HSE06 gives LaIrNi2 (R3m, rhombohedral) a D(E) averaged from about 0.2 eV below to about 0.2 eV above E_F of 0.428 states/eV per atom and a Fermi velocity averaged over the Fermi surface of 4.743 10⁵ m/s.
PET-MAD-S 1.6 (machine-learned potential) gives Ag substituting for Cu in Pt2CuAl (Pmmm) (1 in 8) a substitutional energy of 0.72 eV.
optPBE-vdW gives Rh4ScSn7 (Imma, orthorhombic) (middle pair) (remark: doubtful: it includes the strain energy of another functional's geometry) an energy of the pair relative to the two isolated defects of 0.210 eV.
BEEF-vdW predicts that W incorporated on the Mo sublattice in ScHfMo4 (F-43m, cubic) (1 in 16) has a D(E) averaged from about 0.4 eV below to about 0.4 eV above E_F of 0.847 states/eV per atom.
HSE06 gives Hf3Sc3Ru4Ga2 (I4/mmm, tetragonal) a transverse sound velocity v_t of the polycrystalline aggregate of 3.058 km/s and a Debye temperature from elastic wave velocities of 391.4 K.
PBEsol gives La3Au2As4 (C2/m, monoclinic) a bulk modulus K of 78 GPa.
SevenNet-l3i5 (machine-learned potential) predicts that Cs2AgCuCl6 (I4/mmm, tetragonal) has a V/N of 29.5 A^3/atom.
PBEsol+SOC predicts that the UMn4P2 (001) surface (P42/mnm, tetragonal) (3.6 Å film) (remark: doubtful) has a WF of 4.49 eV.
r2SCAN predicts that Cd3MnS2Se2 (C2/m) has a theoretical E_g of 0.00 eV.
r²SCAN+D3(BJ) predicts that a (11-20) thin film of MgHgI2 (about 8 Å thick (on the ordered crystal's own axes), with Br for the outermost I) has a theoretical E_g of 2.47 eV.
PBEsol predicts that Te substituting for Sb (site 2 of 2) in GaAl3P2Sb2 (Cm) (1 in 12) (remark: doubtful) has a substitutional energy of -0.01 eV.
r2SCAN predicts that the Ti3NiS6 (11-20) surface (R-3, rhombohedral) (8.6 Å film) has an E_surf of 0.65 J/m2.